Simulation summary

GeBi2Se2Te2, neutral Ge-site vacancy (V_Ge) in a sheet, 28-atom host supercell by PBE (remark: doubtful) → cell spin magnetic moment 0.115 Bohr magnetons, maximum local spin moment 0.008 Bohr magnetons
HfTi3O8 (space group C222), neutral Ti-site vacancy (V_Ti) (site 2 of 2), 36-atom host supercell by PBEsol (remark: doubtful) → cell spin magnetic moment 4 Bohr magnetons, maximum local spin moment 0.924 Bohr magnetons
MoF3 (space group R-3c), W on the Mo site (W_Mo), 1/8 substitution by vdW-DF-cx → cell spin magnetic moment 0.000 Bohr magnetons, maximum local spin moment 2.315 Bohr magnetons
SnGeSi10 (space group Cm), neutral Si-site vacancy (V_Si) (site 2 of 6), 36-atom host supercell by PBE (remark: doubtful) → cell spin magnetic moment 0.248 Bohr magnetons, maximum local spin moment 0.041 Bohr magnetons
In7P2As5 (space group R3m), neutral As-site vacancy (V_As) (site 2 of 5), 42-atom host supercell by PBEsol (remark: doubtful: the moment doesn't fit the electron count, so bands are partly filled on this k-mesh) → cell spin magnetic moment 0.626 Bohr magnetons, maximum local spin moment 0.038 Bohr magnetons
MnSe (space group C2/m), Cl substituting for Se, under +2% of biaxial strain in the (11-20) plane, 1 in 18 by AM05 (remark: doubtful) → cell spin magnetic moment 0.002 Bohr magnetons, maximum local spin moment 4.075 Bohr magnetons
LiAg3O2 (space group Ibam), neutral Li vacancy, 24-atom cell by PBEsol+D3 (remark: doubtful) → cell spin magnetic moment 0.000 Bohr magnetons, maximum local spin moment 0.000 Bohr magnetons
InTe, Sn on the In site (Sn_In) in a sheet, 1/18 substitution by PBEsol (remark: doubtful) → cell spin magnetic moment 0.500 Bohr magnetons, maximum local spin moment 0.046 Bohr magnetons
SnSi3C4 (space group P-43m), Ga on the Si site (Ga_Si), 1/12 substitution by HSEsol (remark: doubtful) → cell spin magnetic moment 0.000 Bohr magnetons, maximum local spin moment 0.000 Bohr magnetons
MnFe3Ni12 (space group P4/mmm) by LDA → cell spin magnetic moment 18.6 Bohr magnetons, maximum local spin moment 3.070 Bohr magnetons
ScLuAl2O6 (space group P-3m1), F on the O site (F_O) (site 1 of 3), 1/18 substitution by r2SCAN+rVV10 → cell spin magnetic moment 0.938 Bohr magnetons, maximum local spin moment 0.164 Bohr magnetons
Li2BeSiO4 (space group C2221), F on the O site (F_O) (site 1 of 2), x_F = 6.25% by PBEsol → cell spin magnetic moment 1 Bohr magnetons, maximum local spin moment 0.092 Bohr magnetons
BaZrO3 (space group R-3m), Bi on the Zr site (Bi_Zr), -2% equibiaxial strain parallel to (111), Bi doping level 14.3% by PBE → cell spin magnetic moment 0.999 Bohr magnetons, maximum local spin moment 0.212 Bohr magnetons
shandite Co3Sn2S2, Sb on the Sn site (Sb_Sn) (8-fold site), x_Sb = 12.5% by PBE → cell spin magnetic moment 5.001 Bohr magnetons, maximum local spin moment 0.450 Bohr magnetons
GeSi13 (space group R3m), neutral Si-site vacancy (V_Si) (site 10 of 13), 42-atom host supercell by PBEsol (remark: doubtful) → cell spin magnetic moment 0.104 Bohr magnetons, maximum local spin moment 0.011 Bohr magnetons
MgZn2O3 (space group I-4m2), Fe on the Zn site (Fe_Zn), -2.4% (001) epitaxial strain, dopant fraction 1/18 by PW91+U → cell spin magnetic moment 4.062 Bohr magnetons, maximum local spin moment 3.674 Bohr magnetons
ScYAlN3 (space group P3m1), Pb substituting for Y, 1 in 4 by AM05 (remark: doubtful) → cell spin magnetic moment 0.327 Bohr magnetons, maximum local spin moment 0.043 Bohr magnetons
InGaTe2, Hg on the Ga site (Hg_Ga) in a sheet, 1/9 substitution by PBEsol (remark: doubtful) → cell spin magnetic moment 0.500 Bohr magnetons, maximum local spin moment 0.029 Bohr magnetons
SiO2 (space group Ima2), neutral Si-site vacancy (V_Si), 36-atom host supercell by revPBE+D3(BJ) (remark: doubtful: the moment doesn't fit the electron count, so bands are partly filled on this k-mesh) → cell spin magnetic moment 2.986 Bohr magnetons, maximum local spin moment 0.714 Bohr magnetons
Pb3ZrTi2O9 (space group Pm), Nb on the Ti site (Nb_Ti) (5-fold site), 1/4 substitution by r2SCAN → cell spin magnetic moment 1 Bohr magnetons, maximum local spin moment 0.273 Bohr magnetons
BaSrTi2O6 (space group Cm), N on the O site (N_O) (site 4 of 4), x_N = 16.7% by PBE → cell spin magnetic moment 1 Bohr magnetons
TaWCo6 (space group P4/mmm), neutral Co-site vacancy (V_Co) (next to 8 Co and 4 Ta), 32-atom supercell at -3.6% (001) epitaxial strain by PBEsol (remark: doubtful) → cell spin magnetic moment 3.718 Bohr magnetons
Ge3TiO8 (space group C2/m), Bi on the Ge site (Bi_Ge) (site 1 of 2), x_Bi = 11.1% by WC (remark: doubtful) → cell spin magnetic moment 0.333 Bohr magnetons, maximum local spin moment 0.068 Bohr magnetons
GaAlN2 (space group P3m1), neutral Al-site vacancy (V_Al), 36-atom host supercell by PBE+D3(BJ) → cell spin magnetic moment 3 Bohr magnetons, maximum local spin moment 0.241 Bohr magnetons
Al7InP6As2 (space group C2), Ru substituting for Al (site 4 of 4), 1 in 14 by PBE (remark: doubtful) → cell spin magnetic moment 0.986 Bohr magnetons, maximum local spin moment 0.387 Bohr magnetons
BiSbSTe2, Sn on the Bi site (Sn_Bi) in a sheet, 1/4 substitution by HSE06 (remark: doubtful) → cell spin magnetic moment 0.500 Bohr magnetons, maximum local spin moment 0.094 Bohr magnetons
K3As (space group P63/mmc), Si on the As site (Si_As), 1/6 substitution by HSE06 (remark: doubtful) → cell spin magnetic moment 1.001 Bohr magnetons
HfGeTe4 (space group Cmc21), neutral Ge self-interstitial (Ge_i), 36-atom host supercell by HSE06 (remark: doubtful) → cell spin magnetic moment 2 Bohr magnetons
CuCrO2 (space group C2/m), Pb on the Cr site (Pb_Cr), 1/8 substitution by r2SCAN → cell spin magnetic moment 2 Bohr magnetons, maximum local spin moment 2.828 Bohr magnetons
ilmenite-type LiAsO3, Ge on the As site (Ge_As), 1/8 substitution by RPBE+D3 → cell spin magnetic moment 1 Bohr magnetons, maximum local spin moment 0.059 Bohr magnetons
VSe2, Nb on the vanadium site (Nb_V) in a sheet, biaxial strain ε_∥ = +1.5%, Nb doping level 25% by r2SCAN (remark: not the ground state; doubtful) → cell spin magnetic moment 3.406 Bohr magnetons, maximum local spin moment 1.267 Bohr magnetons
rock-salt BaS, neutral Ba-site vacancy (V_Ba), 32-atom host supercell by PBEsol (remark: doubtful: the moment doesn't fit the electron count, so bands are partly filled on this k-mesh) → cell spin magnetic moment 1.403 Bohr magnetons, maximum local spin moment 0.221 Bohr magnetons